4H-SiC(0001), with one H on each top Si atom, etch step (*C)3Si• + SF4(g) → (*C)3SiF + SF3(g) (the dangling bond taking F from SF4), 0.98 nm² cell; HSE06-D3(BJ)//r2SCAN+rVV10 (remark: this method missed its lab check on barriers; on the hexagonally stacked one of this polytype's two terraces; semilocal DFT tends to lower or remove radicals' barriers); E_a (from the adsorbed state) 0.64 eV; TS energy relative to isolated reactants 0.29 eV; reverse activation barrier with respect to the adsorbed final state 3.06 eV; overall activation barrier including desorption (largest uphill energy difference from any state to a later one) 0.64 eV
cubic Sc2O3 (Ia-3), Pt migration by the interstitial mechanism, path: the lowest for long-range travel, charge +2; DFT-PBEsol (remark: not checked against measurements); migration energy ΔE_m 1.27 eV
Si(NH2)2(OH)-NHSiH3 + HF reaction in water (Si–N bond breaking, silicon nitride cluster model), with 6 extra explicit water molecules and 1 M etchant, via an associative route; ωB97M-V/C-PCM//B3LYP-D4 (remark: this method missed its lab check; the change with temperature is unreliable; probably overstates the barrier, as another protonated group would leave first; ωB97M-V's Si-N barriers are far below those from measured etch rates); log₁₀(k_TST/s⁻¹) per bond (80 °C, [etchant] = 1 M) 7.2
Zn atom at a Σ9 [1-10] asymmetric tilt boundary with (111)/(-1-15) boundary planes in fcc Cu, area per solute atom of 1.00 nm²; DFT-PBEsol (remark: only its sign in r2SCAN was checked against measurements); Rice-Wang change in work of separation per solute atom, solute at its most stable site on either fracture surface (negative if embrittling) -0.18 eV
polar orthorhombic (Pca21) HfO2 with Y on 6.25% of the cation sites and Ta on 6.25% of the cation sites, (001) film at 0% biaxial strain, one quasi-random Hf28Y2Ta2O64 cell, uniform polarization reversal with the polar and spacer layers swapping roles; DFT-r2SCAN (remark: not checked against measurements); polarization switching barrier 70.6 meV per formula unit; E_reversed − E_initial (dopants fixed in place) -2.0 meV per formula unit; ferroelectric polarization P_s along c, half of the total reversal 2P_s 51.4 μC cm⁻²
HfZrO4 (Pc), N(i) center, total magnetic moment 0 μB for q = +3 and 1 μB for q = +2, metastable configuration at q = +3; DFT-r2SCAN (remark: a lower electronic state was found; such values missed their lab check); Franck–Condon energy E_FC in final charge state +3, from the ground-state geometry of initial charge state +2 1.13 eV; Huang–Rhys factor for lattice relaxation after the charge-state change +2 → +3, evaluated in charge state +3 27; effective mode energy in charge state +3, one-dimensional +3/+2 configuration coordinate 36 meV; Franck–Condon energy E_FC in final charge state +2, from the ground-state geometry of initial charge state +3 1.28 eV; Huang–Rhys factor for lattice relaxation after the charge-state change +3 → +2, evaluated in charge state +2 28; effective mode energy in charge state +2, one-dimensional +3/+2 configuration coordinate 40 meV
α-cristobalite SiO2(101) slab with 4.9 single Si–OH groups per square nanometer of surface, reaction Sn-O-H* + ZrCl4 → Sn-O-ZrCl3* + HCl (next cycle's ligand exchange; following O-H* + SnCl4 → O-SnCl3* + HCl and then O-SnCl3* + H2O → O-SnCl2(OH)* + HCl and then O-SnCl2(OH)* + H2O → O-SnCl(OH)2* + HCl and then O-SnCl(OH)2* + H2O → O-Sn(OH)3* + HCl; the grafted Sn is bonded to one O and one OH of the surface), in-plane supercell area of 1.63 nm²; HSE06-D3(BJ)//r2SCAN+rVV10 with a ωB97M-V cluster correction (remark: not checked against measurements; the starting surface has a lower form); energy of reaction ΔE_r (reactants and products both separated) -0.57 eV; energy of reaction with all products still adsorbed, relative to the isolated reactants -1.01 eV; ΔE_des (gaseous product) 0.44 eV
P-4m2 Si3Ge with 1.9×10²⁰ Al atoms/cm³ occupying 0.521% of the Si positions, chemically ordered alloy, neutral supercell dopants, site coordinated by 2 Si + 2 Ge, host r2SCAN lattice constants, mm2 site symmetry, SOC neglected; LAK on r2SCAN geometries (remark: not checked against measurements; another form is close in energy, and other methods may prefer it); zone-folding-corrected Fermi velocity ratio v_F(doped)/v_F(undoped band) 0.97; fraction of spectral weight remaining in the unfolded band at the Fermi surface (FS) 78 %; fraction of the band's weight on aluminum at the Fermi surface 2.0 %; wavefunction weight of the undoped band on the replaced atom at k_F 0.3 %